Crystal & Symmetry & Case & Functional & αL(300 K) from MD with a universal MLIP [×10⁻⁶ K⁻¹] \\
\hline
Sc2HfSe4 & Cmmm & temperature: 1200 & PET-MAD, by classical dynamics at 300 K & 14.2 \\